DFT results

the gas-phase dissociation SbCl2(SMe)⁻ → SbCl(SMe)⁻ + Cl by ωB97M-V//ωB97X-D3(BJ) (remark: not checked against measurements) → D(0 K) 3.21 eV
[Ce(O2)(H2O)6]2+ (solvent: water), distorted dodecahedral, singlet, ligand bound by 2 O; ligand, in any protonation state: peroxide by ωB97M-V/SMD//B3LYP-D4 with no outer waters (remark: a structure keeps a stray imaginary mode) → Ce–ligand Wiberg bond order (O donor) 1.07, smallest WBI between Ce and a coordinated water molecule 0.33, largest Ce–water Wiberg bond order 0.38
the gas-phase dissociative ionization e⁻ + IrCl(PF3) → Ir(PF3)⁺ + Cl + 2 e⁻ by PBE0-D3(BJ)//ωB97X-D3(BJ) (remark: not checked against measurements) → 0 K thermochemical threshold energy 11.70 eV
Ca-Zr co-doped wurtzite AlN with 8.33% Ca and 8.33% Zr on the cation sites, (0001) epitaxial film, -3% biaxial strain, alloy modeled by one Al40Ca4Zr4N48 SQS by r2SCAN+rVV10 → mean BEC of N perpendicular to c -2.65 e, average Born effective charge of N along the c axis -2.79 e
decomposition of surface-bound CN to surface-bound carbon and nitrogen atoms on aluminum/cobalt-terminated CoAl(110) by r2SCAN+rVV10//rev-vdW-DF2 (remark: the same calculation in rev-vdW-DF2 missed its lab check; the slab's lower magnetic state isn't used) → activation energy from the adsorbed reactant 2.08 eV
gas-phase reaction W(tBu)F5 → WF5 + tBu by a collision-limit estimate on ωB97M(2)//PBE0-D3(BJ) (remark: not checked against measurements) → log10(k∞,max/s⁻¹) at 200 °C 0.9, log10(k∞,max/s⁻¹) at 300 °C 4.4, log10(k∞,max/s⁻¹) at 400 °C 6.8
the reaction Si2H6* + Cl* → SiH3SiH2* + HCl* on Rh(111) precovered with 4.0 Cl per nm², 1.01 nm² cell by harmonic transition-state theory on rev-vdW-DF2 (remark: this method missed its lab check on clean surfaces' barriers; it may split as it lands; the path may rise further; only an estimate, as no saddle converged; further bonds break past the saddle) → log10(k_f/s⁻¹) at 200 °C, per site at unit coverages 12.4, log10(k_f/s⁻¹) at 300 °C, per site at unit coverages 12.3, log10(k_f/s⁻¹) at 400 °C, per site at unit coverages 12.3
bare Cu(110), reaction Hf(NMe2)4 → C8H23HfN4* + H* (by C-H scission; Hf(NMe2)4 = tetrakis(dimethylamido)hafnium) at a full inhibitor layer of butanethiol (bound by BuSH → C4H9S* + ½ H2; 5.6 per nm²), less one molecule per cell,, 1.08 nm² cell, gas at 10 Pa by transition-state theory on rev-vdW-DF2//r2SCAN+rVV10 (remark: not checked against measurements; the inhibitors move aside, over an unknown barrier; with estimated vibrations) → Arrhenius activation energy referenced to the adsorbed state at 250 °C 2.14 eV, lg(k/s⁻¹) for the reaction starting from the adsorbed state, 250 °C -10.7, log10 of the reaction probability per surface collision at 250 °C -24.5
a-Al2O3 (7.2 OH/nm²), reaction O-H* + Hf(NO3)4 → O-Hf(NO3)3* + HNO3, in-plane cell area 1.11 nm², pressure of the gas 10 Pa by transition-state theory on HSE06-D3(BJ)//r2SCAN+rVV10 (remark: r2SCAN+rVV10 missed its lab check on sticking probabilities; includes a surface proton's move; one patch of a glass that a learned potential made; other bonds change too; the slab has a lower form) → log10 of the net turnover frequency in s⁻¹ at 150 °C, neglecting competing reactions 0.3, log10 of the net turnover frequency in s⁻¹ at 250 °C, neglecting competing reactions 2.7, log10 of the net turnover frequency in s⁻¹ at 350 °C, neglecting competing reactions 3.9, log10 of the net turnover frequency in s⁻¹ at 450 °C, neglecting competing reactions 3.9
low-density a-InGaZnO4 (ρ = 5.53 g/cm³), O atom (bonded to 1 In and 3 Zn; 3.86 Å from the defect) at an O vacancy holding two H (charge 0; as two H on metals; the missing O was bonded to 2 In, 1 Ga and 1 Zn; nearest metals Ga at 1.7 Å, Zn at 2.1 Å, In at 2.5 Å, In at 2.8 Å and Ga at 2.9 Å) by LAK on r2SCAN geometries (remark: such values missed their lab check; a learned potential made the glass) → ¹⁷O C_Q 2.09 MHz
Al_Hf–V_O pair at the 180° domain wall lying in the (100) plane of the polar o-phase (Pca2₁) of HfO2, with the tetragonal pattern reversed and the polar layers in register, charge +1, defect at (0, 0, 0) and (0.25, -0.25, 0.25) of the non-polar parent's cell, 3-fold O site, one defect per 51 Å² of wall by r2SCAN+rVV10 (remark: not checked against measurements; the defect changes its form as the wall passes; a layer can be half reversed, so the wall's places are only nominal; the wall slides freely from some places; the wall is held partway through a step, so it depends on the defects' spacing; uncorrected for its images' field, which can attract the wall) → defect–wall interaction energy, with attraction counted as positive 1.037 eV
gas-phase dissociative electron attachment e⁻ + MgCl(OSiMe3) → Mg(OSiMe3) + Cl⁻ by B2GP-PLYP-D3(BJ)//ωB97X-D3(BJ) (remark: not checked against measurements) → 0 K thermochemical threshold energy 1.19 eV